DFT results

Compound & Symmetry & Theory & Volume [Å³/atom] \\
\hline
intermetallic Ni6Cd2HgPb3 & P-6m2 & PET-OMat-S (machine-learned potential) & 18.2 \\